Calculated properties

a-InGaZnO (In:Ga:Zn = 1:4:1), O atom (bonded to 2 In, 1 Ga and 1 Zn at 1.93 to 2.36 Å), quenched sample no. 3, free of defects by HSE06 on r2SCAN geometries (remark: such values missed their lab check; a learned potential made the glass) => quadrupole coupling C_Q of ¹⁷O 4.15 MHz